Simulation summary

Calculations on FeGaO3 (R-3) with r2SCAN+U yield a calculated band gap of 2.4 eV. Experiment gives FeGaO3 (Pna21) a band gap of 2.3 eV (approximate value).
Calculations on O8Si3Sn (Immm) with r2SCAN yield a calculated band gap of 4.5 eV.
Calculations on Ba2InPb (Amm2) with r2SCAN+rVV10 yield a calculated band gap of 0.0 eV.
With G0W0 with spin-orbit coupling, we obtain for Sc3MoN4 (I-43m) a calculated band gap of 1.5 eV.